First-principles data

- SnGeSi (Pmm2), -1.5% uniaxial strain along [001]: DFT (PBEsol) mean atomic volume 25.2 Å³/atom
- hcp Cd (P63/mmc), +2.25% uniaxial strain along [11-20]: PET-MAD-S 1.6 (machine-learned potential) elastic strain energy 0.646 meV/atom, uniaxial tensile stress (negative in compression) 0.586 GPa
- tetragonal ordered Mg₀.₂₅Zn₀.₇₅O (I4̄2m), ε_biax = +1.5% in the (001) plane: SevenNet-l3i5 (machine-learned potential) elastic strain energy 1.589 meV/atom, mean in-plane stress σ_∥ (positive = tensile) 1.347 GPa
- hexagonal CuNi (P6̄m2): DFT (PBE) (remark: doubtful) electronic DOS in a window of about ±0.2 eV centered on the Fermi energy 0.870 states/eV per atom, DOS spin polarization near E_F -29.99 %
- c-BN: DFT-LDA (remark: doubtful: it includes the strain energy of another functional's geometry) enthalpy of formation -1.83 eV/atom [measured: formation enthalpy -266.8 kJ/mol (cubic (c-BN), 298 K, fluorine combustion calorimetry)]
- tetragonal As₂Ta (I4/mmm): rev-vdW-DF2 enthalpy of formation -0.20 eV/atom
- moissanite-6H (CSi), initial structure: P63mc: MEAM (force field) bulk modulus K 230 GPa [measured: bulk modulus 230.2 GPa (6H, pressure derivative fixed at 4, XRD)]
- trigonal Ag₃In (P3̄m1), ε_biax = -1.2% in the (0001) plane: PET-OMat-S (machine-learned potential) elastic strain energy 2.756 meV/atom, mean in-plane stress σ_∥ (positive = tensile) -1.830 GPa
- tetragonal AgCuF₂ (P4/mmm): optB88-vdW (remark: doubtful) electronic DOS in a window of about ±0.2 eV centered on the Fermi energy 0.453 states/eV per atom
- trigonal Li₂Mn₆NaO₁₂ (P3̄): r2SCAN meta-GGA maximum site-projected spin moment 3.450 Bohr magnetons
- tetragonal ordered Hf₀.₂₅Ti₀.₇₅ (P4/mmm): BLYP electronic DOS in a window of about ±0.2 eV centered on the Fermi energy 1.882 states/eV per atom
- tetragonal Be₁₂Mn (I4/mmm): PET-OMat-S (machine-learned potential) enthalpy of formation -0.09 eV/atom
- rhombohedral IrRuSi₄ (R3̄m): PET-OMat-S (machine-learned potential) (remark: doubtful: it relaxed to a cell whose proportions differ from the given one's by over 8%) enthalpy of formation -0.40 eV/atom
- monoclinic Cl₂Sb₂ScTa (P2/m), at a pressure of 2 GPa: PBE+D3(BJ) electronic DOS in a window of about ±0.2 eV centered on the Fermi energy 0.496 states/eV per atom
- Ba4InNbO8 (C2/m): DFT (PBE) (remark: doubtful) hole conductivity effective mass (directional harmonic mean) 1.863 mₑ
- monoclinic O₄TiV (P2₁/c): MACE-MPA-0 (machine-learned potential) mean atomic volume 10.6 Å³/atom
- orthorhombic Mo₂Se₈TaW (Pmm2), +1.12% [100]/[001] shear strain: DFT-LDA elastic strain energy 0.583 meV/atom, stress in shear 0.822 GPa
- monoclinic ordered In₀.₃₇₅Ga₀.₆₂₅P (Pm): DFT (PBEsol) mean P-site bond distance (CN = 4) 2.427 Å
- cubic CoHfSi (F4̄3m): DFT-LDA total magnetic moment per atom 0.17 Bohr magnetons per atom
- rhombohedral BInP₂ (R3m): PET-MAD-S 1.6 (machine-learned potential) bulk modulus K 88 GPa
- rhombohedral AlGa₄InP₆ (R3): DFT-LDA calculated E_g (direct) 1.160 eV
- WMo4 (I4/m), +1% biaxial strain in the (100) plane: DFT-LDA c-axis lattice parameter 3.143 Å, ρ 12.33 g/cc, mean NN distance 2.692 Å, shortest Mo nearest-neighbour distance 2.690 Å, longest Mo bond length in the first coordination shell 2.724 Å, out-of-plane strain ε_⊥ for the (100) orientation -0.837 %
- Rb2K2Mn2O5 (P21/c): r2SCAN meta-GGA total magnetic moment per atom 0.73 Bohr magnetons per atom
- cubic Cu₃In (Pm3̄m): WC+SOC electronic DOS in a window of about ±0.2 eV centered on the Fermi energy 0.290 states/eV per atom, ⟨v_F⟩ 11.46 10⁵ m/s
- cubic Li₂NbO₆Ta (Fm3̄m): r2SCAN meta-GGA calculated VBM–CBM gap 2.42 eV
- pre-perovskite O₃PbTi (I4/m), ε_biax = +1.5% in the (001) plane: PET-OMat-S (machine-learned potential) elastic strain energy 1.327 meV/atom, mean in-plane stress σ_∥ (positive = tensile) 0.920 GPa
- cubic O₆ReScSr₂ (Fm3̄m), ε_biax = +2.25% in the (001) plane: DFT (PBEsol) ρ 6.368 g/cc, mean NN distance 2.131 Å, shortest O nearest-neighbour distance 1.916 Å, longest O bond length in the first coordination shell 2.111 Å, out-of-plane strain ε_⊥ for the (001) orientation -1.061 %
- orthorhombic ordered W₀.₅Mo₀.₅N (Pmma): PET-OMAD-S (machine-learned potential) (remark: doubtful: the cells may differ in a second way, such as a distortion that only some of them made, so their differences needn't come from the stated change) mean atomic volume 9.9 Å³/atom
- CdCl2 (R-3m), +1.5% biaxial strain in the (0001) plane: DFT-LDA softest optical mode frequency at q = 0 (negative if unstable) 137.5 cm^-1
- Ni5CrO8 (R-3m): PBE+U maximum site-projected spin moment 2.780 Bohr magnetons
- cubic MoO₂ (Fd3̄m): DFT (PBEsol) ν_VRH 0.365, speed of sound (longitudinal, polycrystalline) 4.881 km s⁻¹, transverse acoustic velocity v_T in polycrystalline form 2.253 km s⁻¹, Debye temperature derived from elastic moduli 337.8 K
- HfZrS4 (I41/a): DFT (PBE) mean atomic volume 20.9 Å³/atom